Task: estimate the SevenNet-0+D3(BJ) (machine-learned potential) result for ZnP2O6 [C2/c] (+2.25% shear strain between [001] and [010]).
Answer: elastic strain energy 0.855 meV per atom and shear stress 1.054 GPa

Task: estimate the PBE0 result for GeSi7 [P-43m].
Answer: calculated band gap Eg 1.65 eV

Task: estimate the PBE result for RhCu3 [Cmmm] (remark: without LO-TO splitting).
Answer: top zone-centre optical mode 254 1/cm

Q: What does PBEsol give for GaAl2AsSb2 [Imm2] (at 4.5 GPa)?
A: The a-axis length is 4.150 Å, the b-axis length is 12.44 Å, the length of lattice vector c is 5.853 Å, the ρ is 4.860 g cm⁻³, the mean nearest-neighbour distance is 2.476 Å and the shortest Sb–X distance (X in the first shell) is 2.585 Å.